Simulation summary

Task: estimate the r²SCAN result for Sc6C2NS2 [C2/m].
Answer: plasma frequency 2.65 eV, rms Fermi velocity 4.00 ×10⁵ m/s, resistivity times mean free path 29.7 ×10⁻¹⁶ Ω m², lowest plasma frequency 2.21 eV, highest plasma frequency 2.99 eV and resistivity times mean free path along best axis 24.3 ×10⁻¹⁶ Ω m²

Task: estimate the r2SCAN+U result for SnV$_{2}$WO$_{8}$ [Cmmm].
Answer: mean electron mass 0.86 electron masses

Q: What does HSE06 give for Tl$_{2}$OsBr$_{6}$ [I4/mmm]?
A: The computed least direct gap is 1.48 eV.

Q: What does r2SCAN+rVV10 give for Rb2KHTe [P4/mmm]?
A: The distance to the next valence band is 0.05 eV.

Task: estimate the r2SCAN+rVV10 result for Ca$_{2}$In$_{2}$S$_{5}$ [P$\bar{3}$m1].
Answer: gap slope with pressure 56.0 meV/GPa, computed gap slope with log volume -2.32 eV, computed least direct gap slope with log volume -2.32 eV and hydrostatic bulk modulus 41.4 GPa

Task: estimate the r2SCAN+rVV10 result for Bi$_{2}$CdS$_{4}$ [C2/m].
Answer: volume 24 Å³ per atom

Task: estimate the HSE06 result for Tl$_{2}$AsOF$_{5}$ [I4mm].
Answer: computed least direct gap 4.55 eV, computed band gap with spin-orbit coupling 4.38 eV and computed least direct gap with spin-orbit coupling 4.38 eV

Q: What does r²SCAN give for Sc$_{3}$Ni$_{2}$Cu [P4/mmm]?
A: The mean Bader basin volume (Sc) is 11.1 Å³, the mean Bader basin volume (Ni) is 20.8 Å³ and the mean Bader basin volume (Cu) is 21.3 Å³.

Q: What does r²SCAN give for Ti$_{2}$Ni$_{2}$Rh$_{2}$GaAl [P$\bar{4}$m2]?
A: The field gradient Vzz (Ni) is -4.09 ×10²¹ V/m², the field gradient's asymmetry (Ni) is 0.16, the quadrupole coupling size (Ni) is 16.0 MHz, the highest NQR line (Ni) is 8.05 MHz, the field gradient Vzz (Rh) is -3.78 ×10²¹ V/m² and the field gradient's asymmetry (Rh) is 0.16.

Q: What does r²SCAN give for NiCu$_{5}$Zn$_{2}$ [P4/mmm]?
A: The permittivity at 633 nm (ε1) is -15 and the permittivity at 633 nm (ε2) is 11.

Task: estimate the HSE06 result for C$_{26}$H$_{28}$Cl$_{2}$CuN$_{4}$O$_{8}$ [P$\bar{1}$].
Answer: sizes of the largest moments within atomic spheres (Cu) 0.69 μB

Q: What does r²SCAN give for Sr3Pt3Si [C2/m]?
A: The mean Bader charge (Sr) is 1.36 e, the mean Bader charge (Pt) is -1.63 e and the mean Bader charge (Si) is 0.83 e.

Task: estimate the r2SCAN+rVV10 result for NbIr$_{2}$Te$_{6}$ [C2/m].
Answer: colour CIELAB (L*) 72, colour CIELAB (a*) 1, colour CIELAB (b*) -1 and colour CIELAB (C*) 2

Task: estimate the r2SCAN+rVV10 result for Y$_{6}$CoBr$_{10}$ [P$\bar{1}$].
Answer: bulk modulus 24 GPa

Task: estimate the r²SCAN result for Mg$_{8}$IrIn$_{2}$ [Immm].
Answer: volume 21 Å³ per atom

Q: What does r²SCAN give for Pd2AuAl [P4/mmm]?
A: The volume is 15 Å³ per atom.

Task: estimate the r2SCAN+U result for Rb$_{4}$NpI$_{7}$ [C2/m].
Answer: site moments (Np) 3.85 μB

Task: estimate the r2SCAN+rVV10 result for SnIrSe$_{4}$ [C2/m].
Answer: elastic constant (C46) -10.5 GPa

Task: estimate the r²SCAN result for CsCeF$_{5}$ [P2$_{1}$/c].
Answer: nearest neighbours (Ce–F) 2.14 Å and nearest neighbours (Cs–F) 2.92 Å

Task: estimate the r2SCAN+SOC result for Na$_{2}$CaThSe$_{4}$ [P2/m].
Answer: valence spin splitting 0.00 meV, valence spin splitting coefficient α 0.00 eV Å, conduction spin splitting 0.00 meV and conduction spin splitting coefficient α 0.00 eV Å

Task: estimate the r²SCAN result for La$_{2}$ZnAl$_{7}$ [P4mm].
Answer: resistivity times mean free path along worst axis 16.2 ×10⁻¹⁶ Ω m²

Q: What does r2SCAN+rVV10 give for C$_{17}$H$_{18}$O$_{3}$ [P$\bar{1}$]?
A: The nearest neighbours (C–H) is 1.08 Å, the nearest neighbours (C–O) is 1.21 Å and the nearest neighbours (C–C) is 1.33 Å.

Task: estimate the r²SCAN result for Sr$_{2}$MnPt$_{2}$ [Immm].
Answer: resistivity times mean free path along worst axis 29.3 ×10⁻¹⁶ Ω m²

Q: What does r2SCAN+rVV10 shifted to the HSE06 gap give for C$_{5}$H$_{6}$N$_{2}$O$_{2}$ [Ibam]?
A: The refractive index at long wavelengths is 1.76, the electronic permittivity is 3.08, the refractive index at 589 nm is 1.80, the birefringence at long wavelengths is 0.453, the birefringence at 589 nm is 0.517 and the Abbe number is 23.

Q: What does r²SCAN give for MoRh4Pt4 [I4/mmm]?
A: The unscreened plasma energy of free electrons is 5.57 eV, the least unscreened plasma energy over polarisations is 5.47 eV, the plasmonic quality −ε1/ε2 at 633 nm is 0.63, the sunlight absorbed by an opaque piece is 23 %, the daylight through a 10 nm film is 9 % and the width of hyperbolic range is 0.00 eV.

Task: estimate the r²SCAN result for Ca$_{2}$Fe$_{2}$C$_{3}$ [C2/m].
Answer: mean Bader basin volume (Ca) 12.4 Å³, mean Bader basin volume (Fe) 10.3 Å³ and mean Bader basin volume (C) 14.0 Å³

Q: What does r2SCAN+U give for Li$_{4}$FeAsO$_{6}$ [C2]?
A: The computed least direct gap is 2.61 eV.

Task: estimate the r²SCAN result for Li2CO3 [P63/mcm].
Answer: nearest neighbours (C–O) 1.29 Å and nearest neighbours (Li–O) 2.12 Å

Q: What does r²SCAN give for Ca$_{3}$Pt$_{6}$SiB$_{2}$ [R$\bar{3}$m]?
A: The states at the Fermi level per eV per atom of its element (Ca 3d) is 0.25, the states at the Fermi level per eV per atom of its element (Pt 5d) is 0.20, the states at the Fermi level per eV per atom of its element (Si 3p) is 0.37 and the states at the Fermi level per eV per atom of its element (B 2p) is 0.26.

Task: estimate the r²SCAN result for Sc$_{4}$Ni$_{5}$Zn [P4/mmm].
Answer: volume 15 Å³ per atom

Task: estimate the r2SCAN+U+rVV10 result for CsErMnCl6 [P312].
Answer: field gradient Vzz (Cs) -5.75 ×10²¹ V/m², field gradient's asymmetry (Cs) 0.00, quadrupole coupling size (Cs) 0.477 MHz, highest NQR line (Cs) 0.102 MHz, field gradient Vzz (Mn) -0.28 ×10²¹ V/m² and field gradient's asymmetry (Mn) 0.00

Q: What does r²SCAN give for Pd$_{2}$InGa [P2$_{1}$]?
A: The electrons per atom (filled shells, Ga 4s) is 1.1, the band centre from the Fermi level (filled shells, Ga 4s) is -6.51 eV, the electrons per atom (filled shells, Ga 4p) is 2.1 and the band centre from the Fermi level (filled shells, Ga 4p) is -3.59 eV.